Task: estimate the DFT-r2SCAN result for F6 Mg1 Si1 in P-31c.
Answer: average volume of magnesium atoms by Bader partitioning 4.6 Å3, average volume of silicon atoms by Bader partitioning 2.3 Å3 and average volume of fluorine atoms by Bader partitioning 13.0 Å3

Task: estimate the DFT-r2SCAN result for As2 Si1 Ti6 in P-62m.
Answer: average volume of titanium atoms by Bader partitioning 11.9 Å3, average volume of silicon atoms by Bader partitioning 22.7 Å3 and average volume of arsenic atoms by Bader partitioning 24.2 Å3

Q: What does r2SCAN+rVV10 give for C10H16MnO9S in P21?
A: The average volume of manganese atoms by Bader partitioning is 10.3 Å3, the average volume of hydrogen atoms by Bader partitioning is 4.0 Å3, the average volume of carbon atoms by Bader partitioning is 9.0 Å3, the average volume of oxygen atoms by Bader partitioning is 15.9 Å3 and the average volume of sulfur atoms by Bader partitioning is 24.1 Å3.

Task: estimate the r2SCAN+rVV10 result for Cu2 Fr2 Hf1 Se4 in C222.
Answer: average volume of francium atoms by Bader partitioning 39.0 Å3, average volume of copper atoms by Bader partitioning 15.7 Å3, average volume of hafnium atoms by Bader partitioning 14.7 Å3 and average volume of selenium atoms by Bader partitioning 33.5 Å3

Task: estimate the DFT-r2SCAN result for C2 Co1 Pa2 in I4/mmm.
Answer: average volume of protactinium atoms by Bader partitioning 18.5 Å3, average volume of cobalt atoms by Bader partitioning 15.8 Å3 and average volume of carbon atoms by Bader partitioning 12.2 Å3

Task: estimate the DFT-r2SCAN result for In1 Mg5 Y6 in Cmmm.
Answer: average volume of yttrium atoms by Bader partitioning 22.5 Å3, average volume of magnesium atoms by Bader partitioning 29.8 Å3 and average volume of indium atoms by Bader partitioning 44.8 Å3

Q: What does DFT-r2SCAN give for As2 O9 Zr2 in C2/m?
A: The average volume of zirconium atoms by Bader partitioning is 10.2 Å3, the average volume of arsenic atoms by Bader partitioning is 7.7 Å3 and the average volume of oxygen atoms by Bader partitioning is 16.5 Å3.

Task: estimate the DFT-r2SCAN result for Al8 Ca3 Pt3 in C2/m.
Answer: average volume of calcium atoms by Bader partitioning 13.2 Å3, average volume of platinum atoms by Bader partitioning 36.7 Å3 and average volume of aluminum atoms by Bader partitioning 13.8 Å3

Task: estimate the DFT-r2SCAN result for Ti3Ta2Nb2 in C2/m.
Answer: average volume of titanium atoms by Bader partitioning 12.9 Å3, average volume of tantalum atoms by Bader partitioning 21.9 Å3 and average volume of niobium atoms by Bader partitioning 20.6 Å3

Task: estimate the r2SCAN+rVV10 result for C6H6CdN4 in P-1.
Answer: average volume of cadmium atoms by Bader partitioning 17.2 Å3, average volume of carbon atoms by Bader partitioning 12.0 Å3, average volume of nitrogen atoms by Bader partitioning 17.3 Å3 and average volume of hydrogen atoms by Bader partitioning 6.8 Å3

Q: What does DFT-r2SCAN give for Al3 Fe1 Sc2 in P63/mmc?
A: The average volume of scandium atoms by Bader partitioning is 12.3 Å3, the average volume of iron atoms by Bader partitioning is 23.6 Å3 and the average volume of aluminum atoms by Bader partitioning is 18.2 Å3.

Task: estimate the r2SCAN+rVV10 result for C17H16N2O4 in P-1.
Answer: average volume of carbon atoms by Bader partitioning 9.4 Å3, average volume of hydrogen atoms by Bader partitioning 6.1 Å3, average volume of oxygen atoms by Bader partitioning 15.9 Å3 and average volume of nitrogen atoms by Bader partitioning 13.1 Å3

Task: estimate the r2SCAN+U result for MnCr2TeO8 in Cmmm.
Answer: average volume of manganese atoms by Bader partitioning 6.9 Å3, average volume of chromium atoms by Bader partitioning 7.5 Å3, average volume of tellurium atoms by Bader partitioning 8.5 Å3 and average volume of oxygen atoms by Bader partitioning 11.4 Å3

Q: What does DFT-r2SCAN give for Ga3 Ni1 Y4 in Pmm2?
A: The average volume of yttrium atoms by Bader partitioning is 17.9 Å3, the average volume of nickel atoms by Bader partitioning is 26.0 Å3 and the average volume of gallium atoms by Bader partitioning is 28.7 Å3.

Q: What does DFT-r2SCAN give for TaV2Pt in Ama2?
A: The average volume of tantalum atoms by Bader partitioning is 15.2 Å3, the average volume of vanadium atoms by Bader partitioning is 11.1 Å3 and the average volume of platinum atoms by Bader partitioning is 22.9 Å3.

Q: What does DFT-r2SCAN give for Pt4 Sc3 Si4 in Immm?
A: The average volume of scandium atoms by Bader partitioning is 10.7 Å3, the average volume of platinum atoms by Bader partitioning is 22.1 Å3 and the average volume of silicon atoms by Bader partitioning is 14.3 Å3.